DFT results

crystal & symmetry & method & remark & ΔH$_{mix}$ relative to HfZrPtS$_{6}$ (Cm) and HfZrPtTe$_{6}$ (Cm) [meV/atom] \\
\hline
HfZrPtTe$_{4}$S$_{2}$ & #8 & r²SCAN+rVV10 & doubtful: the cell and its end members may not have kept one structure & 116.4 \\